Simulation summary

stannite Cu2HgSnTe4, N dopant on a Te site (N_{Te}), optimal growth conditions for forming the defect; r2SCAN+rVV10 with HSE06 band edges; defect formation energy at the valence band maximum (q = 0) 3.37 eV; defect formation energy at the valence band maximum (q = -1) 3.39 eV
BaMoO3(SeO3) (P21/c), (010) surface, ending in half a plane of O over O, Mo, half a plane of O and Se, from the bulk band edges; r²SCAN; electron affinity (EA) 4.82 eV
monoclinic ZrO2, neutral vacant O site (Va_{O}) (on the site with bonds of Zr 2.15, Zr 2.17, Zr 2.26, Zr 2.27 Å), neutral; RPA+ on r2SCAN's orbitals (remark: this method missed its lab check); E_f (μ = 1/2 E(O2), free molecule) 6.52 eV
sinoite (Si2ON2), Mg dopant on a Si site (Mg_{Si}); r2SCAN with HSE06 band edges; transition level (+4/+2) above Ev 0.28 eV; transition level (+4/+2) below Ec 6.33 eV; double acceptor level (-1/-2) above Ev 2.52 eV; double acceptor level (-1/-2) below Ec 4.09 eV
Co2Mn0.5Ti0.5Sn (Fm-3m), random alloy; r²SCAN; mean absolute spin magnetic moment within Co atomic spheres 1.12 Bohr magnetons; mean absolute spin magnetic moment within Mn atomic spheres 3.54 Bohr magnetons; mean absolute spin magnetic moment within Ti atomic spheres 0.36 Bohr magnetons
KDyS2 (R-3m), K on Dy's site; r2SCAN+rVV10 with HSE06 band edges (remark: further charges may be stable); FWHM at 300 K of the luminescence from electron capture by a centre of charge -1 0.40 eV
HgZnSe2 (I-42d, tetragonal), antisite Se on the Zn sublattice (Se_{Zn}); DD-RSH-CAM (remark: further charges may be stable); double donor level (+2/+1) above Ev 0.43 eV; double donor level (+2/+1) below Ec 0.93 eV; donor level (+1/0) above Ev 0.61 eV; donor ionization energy (+1/0) 0.75 eV
CaLaAl3O7 (P21, monoclinic), (100)-oriented surface, outermost layer Ca, subsurface a half layer of La and 2 O, from the bulk band edges; HSE; VBM depth below vacuum 4.25 eV
hexagonal RhB, (0001)-oriented surface, outermost layer a half layer of Rh, subsurface B; r²SCAN; E_vac − EF 4.43 eV
4H-SiC (P63mc, hexagonal), defect pair of a Ti dopant on a Si site and the O interstitial (Ti_{Si}–O_{i}); r²SCAN; metastable acceptor ionization energy (0/-1) 2.70 eV; metastable double acceptor level (-1/-2) above Ev 1.46 eV
C10H6N2O4 (P-1, triclinic), vacant O site (Va_{O}), 2i site at (0.29, 0.43, 0.92); r2SCAN+rVV10 with HSE06 band edges (remark: Its formation energy is below zero at every Fermi level, so either the crystal takes up this defect in bulk, or a competing phase that would limit it isn't listed); number of unpaired electrons in the +1 charge state 1; number of unpaired electrons in the 0 charge state 0.00
BeP2O6 (C2221, orthorhombic), (110)-oriented surface, outermost layer O, subsurface O, P, O and BePO; r²SCAN; E − E_VBM of occupied surface states 1.55 eV; average surface stress (fxx + fyy)/2 (positive in tension) 0.0 N/m
Ta2O3(TeO3)2 (P21/c), N on O's site, site 4e at 0.28 0.07 0.91; r2SCAN with HSE06 band edges; zero-phonon line energy E_ZPL for capture of an electron by the defect with charge 0 2.83 eV; reorganization energy for electron capture by the q = 0 defect 1.38 eV; mean phonon energy ħω for electron capture at q = 0 53 meV; lower bound on the HR factor for electron capture at charge 0 26.2; classical energy barrier to non-radiative electron capture by the defect in charge state 0 0.38 eV; photoluminescence peak energy for radiative recombination of a conduction-band electron with the defect in charge state 0 1.45 eV
SrIn2P2 (P63/mmc, hexagonal), S dopant on a P site (S_{P}); r2SCAN+rVV10 with HSE06 band edges (remark: further charges may be stable); number of unpaired electrons in the +1 charge state 0.00; number of unpaired electrons in the 0 charge state 1
MgCd4Te5 (I-4m2, tetragonal), H interstitial (H_{i}), optimal growth conditions for forming the defect; r2SCAN+rVV10 with HSE06 band edges; defect formation energy at mid-gap 1.90 eV
Zn3BeTe4 (I-42m, tetragonal), vacant Be site (Va_{Be}); r2SCAN+rVV10 with HSE06 band edges; acceptor ionization energy (0/-1) 0.20 eV; acceptor level (0/-1) below Ec 2.59 eV; double acceptor level (-1/-2) above Ev 0.57 eV; double acceptor level (-1/-2) below Ec 2.21 eV
CaAlO(BO3) (Ccc2, orthorhombic), vacant O site (Va_{O}), 8d: 0.15, 0.37, 0.73; DD-RSH-CAM (remark: further charges may be stable; From another starting structure this defect rearranged the whole cell, so a lower form exists, its energies are upper limits, and its levels may be wrong); transition level (+2/0) above Ev 5.56 eV; transition level (+2/0) below Ec 3.68 eV
Sn3O4 (P21/c, monoclinic), vacancy-mediated O self-diffusion, ion charge: -2, path: the easiest; HSE06 on a learned potential's paths; barrier height for migration 0.84 eV
Mg2TeS (P3m1, trigonal), F dopant on a Te site (F_{Te}); r2SCAN+rVV10 with HSE06 band edges; transition level (+1/-1) above Ev 2.17 eV; transition level (+1/-1) below Ec 0.23 eV
WMoO6 (Amm2, orthorhombic); r²SCAN; formation energy per atom -2.18 eV per atom
La3YO6 (R-3, rhombohedral), Mg dopant on an Y site (Mg_{Y}), 3a site, fractional coordinates 0, 0, 0, growth limit where the defect forms most readily; r2SCAN with HSE06 band edges; defect formation energy at mid-gap 0.34 eV
θ-Al2O3, defect pair of a Mg dopant on an Al site and a N dopant on an O site (Mg_{Al}–N_{O}); HSE; Eb (positive means attraction) for Fermi energy at mid-gap -0.92 eV; Eb (positive means attraction) for Fermi energy at the conduction band edge -1.04 eV; Eb (positive means attraction) for neutral defects 1.06 eV
Sc2RuZn3 (R-3m, rhombohedral), (10-11)-oriented surface, outermost layer Sc, subsurface Zn; r²SCAN; E_vac − EF 3.71 eV
α′-Ag3In (Pm-3m), (110) surface, ending in half a plane of Ag over AgIn; r²SCAN; E_vac − EF 4.22 eV